MACE-MPA-0 (machine-learned potential) gives rhombohedral V2TiZr2N5 (R3m) an average volume per atom of 10.2 Å³ per atom.
PET-OMat-S (machine-learned potential) predicts that monoclinic KRbCd2Ir2Cl12 (C2) has an average volume per atom of 30.1 Å³ per atom.
r2SCAN meta-GGA gives tetragonal CdAl8 (I4/mmm) an average volume per atom of 16.7 Å³ per atom.
HSE06 hybrid DFT predicts that trigonal Na2PtC6N6 (P-31m) (+1.5% biaxial strain in the (0001) plane) has an average volume per atom of 17.7 Å³ per atom.